First-principles data

| Crystal | Space group | System | experiment | Theory | Remark | Result |
|---|---|---|---|---|---|---|
| polar orthorhombic HfO$_{2}$(100) surface | Pca2$_{1}$ | 10.5 Å film | HfO2 (phase not stated): electron affinity 2.7 eV | DFT-LDA | - | electron affinity (EA) 3.45 eV |
| 2H-CdI2 | P-3m1 | sheet, 4 layers | - | LAK | - | electron effective mass m* 0.48 m₀ |
| Ni$_{2}$GeSi | P2$_{1}$/m | - | - | DFT (PBE) | - | near-Fermi-level density of states (DOS, window half-width ≈ 0.2 eV) 0.288 states/eV per atom |
| Hf$_{2}$TiN$_{3}$ | Immm | - | - | DFT-LDA | - | near-Fermi-level density of states (DOS, window half-width ≈ 0.4 eV) 0.366 states/eV per atom |
| As$_{2}$Se$_{3}$ | P2$_{1}$/c | freestanding sheet, 2 layers | - | PBEsol+D3(BJ) | - | electron affinity (EA) 4.06 eV |
| In2GaAlSb4 | Cm | (010) surface, 9.1 Å film | - | r2SCAN+D3(BJ) | - | calculated smallest valence-to-conduction band gap at the same k-point 1.299 eV |
| face-centered cubic Pd | - | - | a = 3.89 Å (fcc, 298 K), density 12.023 g/cm³ (296 K, annealed) | DFT (PBEsol) | - | a 3.873 Å; D$_{calc}$ 12.16 g/cm3; mean nearest-neighbour (NN) spacing 2.739 Å; shortest interatomic distance 2.739 Å |
| NbWS4 | P-6m2 | Cr substituting for Nb, 1 in 4 | - | PBE+D3(BJ) | - | a 3.197 Å; lattice constant c 11.95 Å; ⟨d$_{NN}$⟩ (dopant site, 6-fold coordination) 2.344 Å; ΔV/V (per-atom volumes) -1.922 % |
| SnGe$_{2}$SeTe$_{2}$(010) surface | Cm | 10.4 Å film | - | HSE06@PBE | - | calculated smallest valence-to-conduction band gap at the same k-point 0.875 eV |
| alpha-PbO2-type SnO2 | Pbcn | neutral O vacancy, 48-atom cell, O-rich | - | DFT (PBEsol) | - | E$_{f}$ 3.87 eV |
| zinc blende ZnS | - | indium at the zinc position, 1 in 16 | - | DFT (PBEsol) | - | energy of substitution 1.91 eV |
| GeSi$_{5}$N$_{8}$ | Pm | - | - | HSE06@PBE | - | calculated VBM–CBM gap 5.60 eV |
| Co2Cr3FeO8 | R-3m | - | - | DFT (PBE) | not the ground state | D$_{calc}$ 5.257 g/cm3; mean nearest-neighbour (NN) spacing 1.972 Å; a 5.929 Å; lattice constant c 14.24 Å; Fe–neighbour distance averaged over the 6 closest atoms 1.967 Å; Cr–neighbour distance averaged over the 6 closest atoms 2.003 Å |
| SnSe$_{2}$O$_{6}$ | Pa$\bar{3}$ | indium at the tin position, 1 in 4 | - | DFT (PBE) | - | a 8.433 Å; ⟨d$_{NN}$⟩ (dopant site, 6-fold coordination) 2.174 Å; ΔV/V (per-atom volumes) 1.737 % |
| Ru3IrO8 | C2/m | neutral O vacancy (site 3 of 3), 24-atom cell, from the pure elements | - | SevenNet-0 (machine-learned potential) | - | E$_{f}$ 3.48 eV |
| Hf$_{2}$P$_{2}$S | P$\bar{3}$m1 | - | - | HSE06@PBE | - | calculated VBM–CBM gap 0.58 eV |
| Zn$_{3}$NiTiSiO$_{8}$ | R3m | - | - | rigid-ion Morse (force field) | - | atomic volume 10.0 Å³ per atom |
| C | - | nitrogen at a substitutional site in a sheet, under +1.5% of biaxial strain in its plane, 3.12% N | - | DFT (PBEsol) | - | WF 3.65 eV |
| CoPtNi | P3m1 | - | - | DFT (PBEsol) | - | elastic constant C$_{13}$ 138.5 GPa; elastic constant C$_{33}$ 421.9 GPa; elastic constant C$_{44}$ 93.93 GPa; largest atomic spin magnetic moment 1.819 μB; ν$_{VRH}$ 0.298 |
| In3P2As | Pm | - | - | GFN1-xTB (tight binding) | - | B$_{0}$ 62 GPa |
| Bi3SbSe3Te3 | Cm | (010) surface, 4.2 Å film | - | SCAN | - | ionization energy 5.09 eV |
| HfTi$_{2}$SnO$_{8}$ | Imm2 | - | - | RPBE | - | enthalpy of formation -2.61 eV/atom |
| Sn$_{2}$PbSeTe$_{2}$ | P3m1 | - | - | DFT (PBEsol) | - | atomic volume 30.2 Å³ per atom |
| Zn$_{2}$SSe(11$\bar{2}$0) surface | R3m | 5.8 Å film | - | HSE06@PBE | - | ionization energy 6.55 eV |
| bcc W | - | - | a = 3.165 Å (bcc, 298 K) | DFT (PBEsol) | - | a 3.153 Å |
| monoclinic KO$_{3}$Cl | - | neutral chlorine vacancy, 40-atom cell | - | r2SCAN meta-GGA | - | net μ$_{spin}$ per cell 1 μB; largest atomic spin magnetic moment 0.299 μB |
| CoNi$_{2}$Si$_{6}$(100) surface | Immm | 7.6 Å film | - | DFT (PBE) | - | surface energy σ 1.36 J/m² |
| Mg$_{2}$SiGeO$_{6}$ | Cm | - | - | DFT-LDA | - | enthalpy of formation -2.77 eV/atom |
| GeSSe | - | iodine at the sulfur position in a sheet, 1 in 12 | - | r2SCAN meta-GGA | doubtful: it includes the strain energy of another functional's geometry | energy of substitution -0.30 eV |
| AgAl$_{3}$(010) surface | C2/m | 5.9 Å film | - | SevenNet-0 (machine-learned potential) | - | surface energy σ 0.65 J/m² |
| BiSbI$_{3}$Br$_{3}$ | - | freestanding sheet | - | DFT (PBE) | - | calculated VBM–CBM gap 2.40 eV |
| Li$_{2}$CaSiO$_{4}$(100) surface | I$\bar{4}$2m | 12.6 Å film | - | DFT (PBEsol) | - | ionization energy 6.90 eV |